| Formula | Symmetry | Method | Remark | Formation enthalpy [eV atom⁻¹] | observed |
|---|---|---|---|---|---|
| EuFe2PAs | I4mm, No. 107 | SevenNet-0 (machine-learned potential) | - | -0.80 | - |
| Cd3S2Te | P3m1, No. 156 | WC | - | -0.50 | - |
| TiMoS4 (titanium molybdenum sulfide) | Pm, No. 6 | DFT (LDA) | doubtful: it includes the strain energy of another functional's geometry | -1.15 | - |
| TaTiS2Se2 | P3m1 | DFT (LDA) | doubtful: it includes the strain energy of another functional's geometry | -1.14 | - |
| MnBi2Se4 | R-3m | rev-vdW-DF2 | - | -0.35 | - |
| HfGeSi2O8 | I-4m2, No. 119 | DFT-PBEsol | doubtful: it includes the strain energy of another functional's geometry | -2.60 | - |
| B4PN3 | P-43m | DFT-r2SCAN | - | -0.63 | - |
| CaLa2NbO6 (calcium lanthanum niobium oxide) | P2_1/c, No. 14 | MACE-MPA-0 (machine-learned potential) | - | -3.24 | - |
| Rh2Bi intermetallic | Fm-3m, No. 225 | DFT-r2SCAN | - | 0.10 | - |
| Ge2SnN4 | P21/m | PET-MAD-S 1.6 (machine-learned potential) | - | -0.02 | - |
| MgLaGa intermetallic | P-62m, No. 189 | SevenNet-0 (machine-learned potential) | - | -0.49 | - |
| LaBiAl2O6 | P4/nbm | DFT-PBE | - | -2.64 | - |
| Y4Sb2S3 | P-43m | DFT-r2SCAN | - | -1.28 | - |
| ordered SrHf0.5Zr0.5O3 | P4/mmm, No. 123 | DFT (LDA) | doubtful: it includes the strain energy of another functional's geometry | -3.81 | - |
| Al3As2Sb | P3m1, No. 156 | SCAN | - | -0.43 | - |
| AgSr2CBr | P4/mmm, No. 123 | DFT-PBE | - | -0.41 | - |
| CdHg5S6 (cadmium mercury sulfide) | P1, No. 1 | DFT-r2SCAN | doubtful | -0.30 | - |
| NaP (sodium monophosphide) | P4/mmm, No. 123 | LDA+SOC | doubtful: it includes the strain energy of another functional's geometry | -0.13 | - |
| Hg6Se5Te | P3m1 | DFT-PBE | - | -0.19 | - |
| Nb2S3Se | P3m1 | PET-OMat-S (machine-learned potential) | doubtful: it includes the strain energy of another functional's geometry | -0.95 | - |
| AlB7As8 | Imm2, No. 44 | LAK | doubtful: it includes the strain energy of another functional's geometry | 0.42 | - |
| Mo3VS8 (molybdenum vanadium sulfide) | Imm2, No. 44 | r²SCAN+rVV10 | doubtful: it includes the strain energy of another functional's geometry | -1.05 | - |
| Lu2ScAlO6 (lutetium scandium aluminum oxide) | P-6m2, No. 187 | MACE-MPA-0 (machine-learned potential) | - | -3.60 | - |
| ErTiC4 (erbium titanium carbide) | Pmmm, No. 47 | DFT-PBEsol | - | -0.01 | - |
| Rb4MoS4 | P-43m | optB88-vdW | doubtful: it includes the strain energy of another functional's geometry | -1.19 | - |
| NbTi3Si4 | Pmmm | DFT (LDA) | - | -0.58 | - |
| La2CuSi | P4/mmm | revPBE+D3(BJ) | doubtful: it includes the strain energy of another functional's geometry | -0.29 | - |
| ordered Sb2S1.5Te1.5 | R3m, No. 160 | PBE+D3(BJ) | - | -0.24 | - |
| LuYTa2O8 (lutetium yttrium tantalum oxide) | C2, No. 5 | DFT-r2SCAN | - | -3.54 | - |
| PtS2 (platinum(IV) sulfide) | P6_3mc, No. 186 | PBE+D3(BJ) | - | -0.45 | PtS2 (P-3m1): formation enthalpy = -26.64 kcal/mol (298 K) |
| MgHfS3 | P4mm | DFT-PBEsol | - | -1.17 | - |
| GdScO3 (gadolinium scandate) | P3m1, No. 156 | SevenNet-l3i5 (machine-learned potential) | - | -3.40 | - |